First-principles data

formula, space group, system, theory, remark, result
CdSnSe, P3m1, -, MACE-MPA-0 (machine-learned potential), -, V/N 27 Å³/atom
InSbSeTe2, C2/m, +3% uniaxial strain along [010], MACE-MPA-0+D3(BJ) (machine-learned potential), -, minimum optical phonon frequency ω_min at the Γ point (imaginary modes negative) 35.65 cm-1
NbCoPb, F-43m, on the lattice of NbIrPb, rSCAN, -, net magnetization 0.0 μ_B/atom
K4GaBr5, I4, -, WC, -, V/N 34 Å³/atom
SrCaYAgSe4, P2/m, +1.6% biaxial strain in the (001) plane, DFT (r2SCAN), -, energy relative to the unstrained structure 3.848 meV/atom; mean in-plane stress (negative in compression) 1.439 GPa
mercuric oxide, R3m, on the lattice of CdO, DFT (PBEsol), without LO-TO splitting, highest Γ-point phonon frequency 393 cm-1
RaS2, C2/c, +0.8% biaxial strain in the (001) plane, HISS, without LO-TO splitting, highest Γ-point phonon frequency 517 cm-1
PdSi2P3, Imm2, -, optPBE-vdW, doubtful: it includes the strain energy of another functional's geometry, E_form -0.2 eV/atom